{"formula": "Ti₄NbAl₅", "sg": "Cm", "case": "neutral Nb self-interstitial, 30-atom supercell, elemental reference states", "xc": "HSE06", "remark": "doubtful: it includes the strain energy of another functional's geometry", "formation enthalpy [eV]": 2.40}